DFT results

Task: estimate the DFT-LDA result for B₂Fe₃Ni [Fmm2, orthorhombic] (+2% biaxial strain in (001), no Poisson relaxation).
Answer: magnetic moment 0.83 Bohr magnetons per atom

Q: What does GGA-PBEsol give for Co₁₁Pd [Pmm2, orthorhombic] (at p = 10 GPa)?
A: The magnetic moment is 1.47 Bohr magnetons per atom.